compound	symmetry	case	method	remark	result
HfO2	Pca21	Mg on Hf's site next to Si on Hf's site, charge -1, spin 1/2, about C1 symmetry, nucleus: Hf with 7 O at 2.03 to 2.44 Å, 2.44 Å from the atom with the most spin	DD-PBE0 on HSE06 geometries	this charge is never the stable one; the electron may be partly the host's own; the isotropic part lacks core polarization	isotropic component of the ¹⁷⁷Hf hyperfine tensor -4.94 MHz; dipolar ¹⁷⁷Hf hyperfine coupling constant T (A∥ = a_iso + 2T) -0.13 MHz
Si0.5Ge0.5(100)(2×1) surface with one chlorine atom bonded to each end of every dimer	-	Cl atom (in Cl2MoO2; bonded to Mo; one of 2 alike) of reacted MoO2Cl2 (turned into Cl3MoO2 (with Cl from the slab, on Si)), coverage 0.82 per nm²	PBEsol ΔSCF on r2SCAN+rVV10 geometries	not checked against measurements; one random arrangement of the alloy; other products may be lower; less sure, as electrons probably drifted into a level that the hole pulls down	ΔBE(Cl 2p3/2) vs. Cl bonded to Mo in MoO2Cl2(g) -2.82 eV
rutile TiO2	P42/mnm	Os on Ti's site, net spin 1 μB at charge +3 and 2 μB at charge +2	HSE06 + one-dimensional multiphonon theory	depends on the cell's size; the host also self-traps holes; depends on where the coupling is taken; such values missed their lab check badly, and real capture can be far faster	hole trapping cross-section at 300 K, direct multiphonon mechanism, trap charge +2 before capture 1.3e-15 cm²; hole trapping cross-section at 150 K, direct multiphonon mechanism, trap charge +2 before capture 1.2e-15 cm²; hole trapping cross-section at 450 K, direct multiphonon mechanism, trap charge +2 before capture 1.4e-15 cm²; hole trapping coefficient at 300 K via direct multiphonon emission, trap charge state +2 prior to capture 9.1e-09 cm³/s; activation energy of the hole capture cross section near 300 K for charge state +2 0.00 eV
silicon-I	-	antimony-silicon pair (Sb_Si–Si_i), net spin 0 μB at charge +1 and 1 μB at charge 0, in a metastable form at charge +1 and 0	HSE06	such energies were too low in their lab check	vertical emission energy for radiative electron capture at charge state +1 0.17 eV; optical ionization energy (vertical) for electron detrapping from charge 0 0.30 eV; vertical photoluminescence energy for hole capture at charge 0 0.84 eV; vertical optical ionization energy, hole to the valence band, initial charge state +1 0.97 eV